Simulation summary

| compound | space group | system | method | remark | result |
|---|---|---|---|---|---|
| Hg4CdSe2Te3 (11-20) surface | R3m, No. 160 | film thickness 9.0 Å | DFT-LDA | - | E_surf 0.33 J m⁻² |
| Ti8Ta2Al4C5Cl | Cm | far pair | DFT (PBEsol) | doubtful: the reference from which the result counts may be unsound | pair interaction energy (negative = attractive) 0.299 eV |
| Al3In2P5 | C2, No. 5 | - | r2SCAN meta-GGA | - | incompressibility 81 GPa |
| Ba2Ag2Cu2SeS3 | Cm | - | DFT (PBEsol) | - | direction-averaged hole mass mh (harmonic mean) 0.560 mₑ; arithmetic mean of the Voigt and Reuss shear moduli 21.87 GPa; modulus of elasticity (Hill average) 58.32 GPa; Γ-point frequency of the computational cell's topmost phonon branch 381.0 cm-1; Poisson's ratio from the Hill-averaged bulk and shear moduli 0.333; isotropic aggregate VP 3.783 km/s |
| HfTiCrN3 (11-20) surface | P3m1, No. 156 | film thickness 9.2 Å | r2SCAN meta-GGA | not the ground state | average DOS within approximately ±0.2 eV of the Fermi level 0.304 states/eV per atom; spin polarization around the Fermi energy 5.39 %; max. atomic spin moment ms 2.928 μB |
| Al5BN3As3 | P3m1, No. 156 | neutral B_Al (site 1 of 5), 48-atom supercell | r2SCAN meta-GGA | - | maximum change in position of a host atom 0.424 Å |
| Mo4TaCN4 | P3m1, No. 156 | - | MACE-MPA-0 (machine-learned potential) | - | arithmetic mean of the Voigt and Reuss shear moduli 155.1 GPa; modulus of elasticity (Hill average) 412.1 GPa; C11 599.5 GPa; C12 273.9 GPa; C13 274.3 GPa; C33 775.2 GPa |
| GaYI4 | C2/m, No. 12 | two-dimensional (2D) nanosheet, 2 layers thick | HSE06 hybrid DFT | - | electron affinity (EA) 3.67 eV |
| CuFe4Hf5 (101) surface | P4/mmm, No. 123 | film thickness 6.1 Å | r2SCAN meta-GGA | - | electron work function 3.91 eV |
| Ru (0001) surface | R-3m, No. 166 | film thickness 17.1 Å | optB86b-vdW | - | E_surf 2.94 J m⁻² |
| KZnAs | P-6m2 | P substituting for As, 1 in 12 | HISS+SOC | - | computed max. energy gap near EF 1.364 eV; computed energy separation between the highest filled and lowest empty states 1.364 eV |
| SrNaAs | F-43m, No. 216 | neutral Li_i, 24-atom supercell | DD-RSH-CAM | doubtful | total spin magnetic moment of the cell 0.500 μB; max. atomic spin moment ms 0.024 μB |
| Ba3FeO4 | R-3c | - | MGGAC | - | max. atomic spin moment ms 3.481 μB |
| Zn7IrSr2 | P-4m2, No. 115 | - | HSE06 hybrid DFT | - | average DOS within approximately ±0.4 eV of the Fermi level 0.377 states/eV per atom |
| InCa5 | P4/mmm, No. 123 | Ag_In, on 1 of 4 sublattice sites | PET-OMat-S (machine-learned potential) | - | ΔE_sub 0.37 eV |
| CoTiSi4 | R-3m, No. 166 | Ni_Si (6-fold site), on 1 of 16 sublattice sites | DFT (PBEsol) | - | ΔE_sub 0.84 eV |